DFT results

- amorphous InGaO_x (In/Ga = 3/1), In atom (bonded to 5 O; 3.63 Å from the defect) at interstitial H (charge +1; as a hydroxyl; nearest metals In at 2.6 Å, Ga at 2.6 Å, Ga at 2.7 Å, In at 2.9 Å and In at 2.9 Å): DFT-r2SCAN (remark: not checked against measurements; a learned potential made the glass; without the cell's charged background, about 0.2 eV higher per unit of positive charge; with the core hole its sign may differ) In 1s BE shift (initial state only) vs. mean In BE of the defect-free film -0.12 eV, defect-induced initial-state shift in the In 1s binding energy of the same atom 0.12 eV
- TiRuP in P-62m: r2SCAN with spin–orbit coupling (remark: not checked against measurements; the lattice has imaginary phonons at 295 K in one or more functionals) specific Sharvin conductance, (0001) plane 0.726 ×10¹⁵ S/m², specific Sharvin conductance, (10-10) plane 0.314 ×10¹⁵ S/m², specific Sharvin conductance, (11-20) plane 0.311 ×10¹⁵ S/m², specific Sharvin conductance, (10-11) plane 0.637 ×10¹⁵ S/m², mean ballistic G/A, averaged over all planes 0.488 ×10¹⁵ S/m²
- Hf at the Mo(110)/TiN(001) coincidence interface, one solute atom per 0.84 nm², matched at 12:10 surface cells, rotated by 26.2°, TiN strained by -1.9% and -4.1%: RPBE (remark: the same calculation in r2SCAN missed its lab check; an idealized interface, with no sites tried inside the TiN; the fracture surfaces are metastable) Rice-Wang change in work of separation per solute atom, solute on the TiN fracture surface (negative if embrittling) 3.84 eV
- unmodified TiN (100) surface, ordered monolayer of the carboxylic acid C13H23F3O2 (R-COOH → RCOO* + ½ H2, R = 12,12,12-trifluorododecyl), 4.48 molecules per nm², 2 per cell: optB88-vdW on rev-vdW-DF2 geometries (remark: this kind of calculation missed its lab check; such changes were mostly too negative; noisy by about 0.05 eV) work-function modification Δϕ due to the coating 1.63 eV